## AlIn3Sb4 (C2/m)
HSE06 results
density of states within about 0.2 eV of the Fermi level: 0.509 states/eV per atom

## alpha-ditantalum carbide, Zn substitutional on Ta, 1 in every 18 substituted
r²SCAN results
density of states within about 0.4 eV of the Fermi level: 0.284 states/eV per atom

## Ta3Mo2Rh (Cmmm), (010) surface, 13.4 Å film
r²SCAN results
mean distance to the nearest neighbour: 2.712 Å
distance between the film's outermost nuclei: 11.10 Å
shortest distance between two atoms: 2.671 Å

## InMgBa4 (P4/mmm), neutral vacancy on the Ba sublattice (4-fold site), 24 atoms/cell
optB88-vdW results
density of states within about 0.4 eV of the Fermi level: 1.159 states/eV per atom

## CuBa2O2F (R-3m), Mg substitutional on Cu, 1 in every 7 substituted
PBEsol+U results
theoretical widest gap near the Fermi level: 1.769 eV
theoretical gap between filled and empty levels: 0.221 eV

## Al5GaP5As (Pm)
DD-r²SCANH results
theoretical widest gap near the Fermi level: 2.370 eV
theoretical gap between filled and empty levels: 2.370 eV

## diphosphorus trisulfide (Pmn21), 2D form, 4 layers thick
HSE06+D3 results
theoretical smallest direct gap: 3.476 eV

## CuGePS(11-20) (R3m), 7.5 Å thick
HISS results
remark: doubtful: it includes the strain energy of another functional's geometry
surface energy: 0.70 J/m²

## GaIn4Te3Se2(11-20) (R-3m), 6.3 Å thick
HSE06 results
work function: 4.59 eV

## Y5Ge3 (Fmmm), Zn substituting for Ge (9-fold site), 1 in 12
HSE06 results
substitution energy: 1.48 eV

## AlMo5Nb6 (C2/m), neutral vacancy on the Mo sublattice (site 2 of 3), 24 atoms/cell
r²SCAN results
density of states within about 0.4 eV of the Fermi level: 0.699 states/eV per atom

## PdNiIn2Bi (P3m1), neutral In-on-Pd antisite, 30-atom cell, from the pure elements
PBEsol results
defect formation energy: 1.83 eV

## FeV3 (Pm-3n), Zn substitutional on Fe, 1 in every 8 substituted
r²SCAN results
lattice constant a: 4.631 Å
mean distance from the doped site to its 12 nearest neighbours: 2.644 Å
change in volume per atom: 1.034 %

## AgScKFrCl6 (F-43m)
AM05 results
remark: doubtful: it includes the strain energy of another functional's geometry
energy of mixing from Fr2ScAgCl6 and K2ScAgCl6 in the Fm-3m structure: 2.096 meV/atom

## periclase (magnesia), Sn substitutional on Mg, 1 in every 16 substituted
mTASK results
theoretical widest gap near the Fermi level: 3.970 eV
theoretical gap between filled and empty levels: 3.970 eV
experiment: undoped MgO (magnesia, Fm-3m): band gap = 7.8 eV

## L12 Rh3Nb
LAK results
density of states within about 0.4 eV of the Fermi level: 0.630 states/eV per atom

## Al3In2N5(100) (C2), 7.3 Å thick
N12 results
remark: doubtful: it includes the strain energy of another functional's geometry
surface energy: 2.51 J/m²

## Ge5S2SeTe2(010) (Cm), 5.9 Å thick
r²SCAN results
remark: doubtful: it includes the strain energy of another functional's geometry
surface energy: 0.29 J/m²

## CuRhIrBa (R3m)
r²SCAN results
density of states within about 0.4 eV of the Fermi level: 0.595 states/eV per atom
spin polarisation near the Fermi level: -39.54 %
largest spin moment on one atom: 0.588 μB

## Rh2SrB2(010) (Fddd), 7.0 Å thick
r²SCAN results
surface energy: 1.61 J/m²

## InAlAs2 (Amm2), Sb substituting for As (next to 1 As), 1 in 18
PBEsol results
density of states within about 0.4 eV of the Fermi level: 0.327 states/eV per atom

## BiSc2SbO8(010) (Cmmm), 10.4 Å thick
r²SCAN results
ionization potential: 7.56 eV

## Ga2Al3PAs4 (R3m), neutral Al-on-P antisite, 70-atom cell, from the pure elements
HSE06 results
defect formation energy: 3.34 eV

## ZnAu2Mg3 (P4/mmm)
PBEsol results
energy of formation: -0.43 eV per atom

## WV8 (I4/mmm), Mn substitutional on vanadium (14-fold site), 1 in every 24 substituted
r²SCAN results
lattice constant a: 8.986 Å
lattice constant c: 2.992 Å
mean distance from the doped site to its 14 nearest neighbours: 2.733 Å
change in volume per atom: -0.907 %

## AlCuNiNb (I-4m2)
PBEsol results
density of states within about 0.4 eV of the Fermi level: 0.581 states/eV per atom
shear modulus (Hill average): 54.87 GPa
Young's modulus (Hill average): 149.7 GPa
Poisson's ratio (Hill average): 0.364
longitudinal speed of sound in a polycrystal: 5.849 km/s
transverse speed of sound in a polycrystal: 2.701 km/s

## RhIrHfSc (F-43m), Ru substitutional on Rh, 1 in every 8 substituted
SOGGA results
density of states within about 0.4 eV of the Fermi level: 0.614 states/eV per atom

## TiNb4 (C2/m)
optB86b-vdW results
theoretical band gap: 0.00 eV

## rubidium trichlorostannate(010) (Amm2), 15.2 Å thick
PET-OMat-S (machine-learned potential) results
remark: doubtful: the cells may differ in a second way, such as a distortion that only some of them made, so their differences needn't come from the stated change
surface energy: 0.01 J/m²

## FeMnYGe2(100) (I-4m2), 7.8 Å thick
PBEsol results
net moment: 0.66 μB per atom

## InGa2As3 (P1), Pb substituting for In, 1 in 6
PBEsol results
theoretical gap between filled and empty levels: 0.000 eV

## Li2PdBr6 (P-31m)
r²SCAN+D3(BJ) results
theoretical band gap: 1.29 eV